Simulation summary

Calculations on a surface Ti atom (bonded to 8 Si, and to N of the adsorbate; 0.1 Å above the adsorbate-free surface's top heavy atom) beside intact adsorbed W(NtBu)2(NMe2)2 on bare C54-TiSi2(001) (coverage 0.64 per nm²) with RPBE ΔSCF on r²SCAN+rVV10 geometries (remark: its lab check passed, but had no case like this; the thin slab distorts; the surface is metastable, as it has a lower form; partly dissociated, with a bond stretched by over 18%; a bond of the surface opens) yield an EB(Ti 2p3/2) − EB(substrate Ti 2p3/2) of 0.66 eV.
With HSE06 ΔSCF on r²SCAN+rVV10 geometries, we obtain for a surface Ti atom (bonded to 5 O, and to O of the adsorbate; 1.6 Å below the adsorbate-free surface's top heavy atom) beside the adsorbed product of the step O-Ti(NMe2)3* + O3 → O-Ti(NMe2)2(NMeCH2-OOOH)* (earlier: Ti(NMe2)4 binds at O-H and loses NMe2 as HNMe2) on hydroxyl-covered anatase TiO2(001) with a terminal OH density of 4.7 × 10¹⁴ cm⁻² (coverage 0.78 per nm²) (remark: its lab check passed, but had no case like this; the real surface's full reconstruction is left out; the product may have lower forms; less sure, as electrons probably drifted into a level that the hole pulls down; less sure for a transition metal in a compound) an EB(Ti 2p3/2) − EB(substrate Ti 2p3/2) of -0.08 eV.